CdHgZn2Se4 [P-42m], on the lattice of CdHgZn2S4 | DFT-HSE06 | theoretical band gap 1.68 eV
GaSb (gallium(III) antimonide) | GW (G0W0 from r2SCAN) | theoretical band gap 0.86 eV [observed: band gap = 0.67 eV (zincblende, 300 K)]
TiPtAl2 [Fm-3m] | HISS | theoretical band gap 0.00 eV
W₃Cr [Cmmm, no. 65] | DFT-HSE06 | theoretical band gap 0.00 eV
Ga₂AlBAs₄ [P4̄2m, no. 111] | evGW@r2SCAN | theoretical band gap 1.17 eV
Co3Si [Pm-3m], +1.5% biaxial strain in the (111) plane, other dimensions held | PBEsol+DMFT | theoretical band gap 0.00 eV [observed: unstrained Co3Si (phase not stated): band gap = 0 eV (metallic, no gap)]
ZnTlAlSeS₂Te [P1, no. 1] | DD-r2SCANH | theoretical band gap 1.88 eV
TeS₂ (tellurium disulfide) [P3̄m1, no. 164] | M08-HX | theoretical band gap 2.61 eV
Pd₂AgZn [Fm3̄m, no. 225] | DFT-r2SCAN | theoretical band gap 0.00 eV
AgCdGaTe₃ [P1, no. 1] | B3LYP | theoretical band gap 0.85 eV
YLuV₂Se₈ [I4̄, no. 82], (001) plane strained biaxially by +1.5%, remaining dimensions unchanged | HSE12 | theoretical band gap 1.19 eV
SrAg2Se2 [R-3m] | B3LYP | theoretical band gap 1.29 eV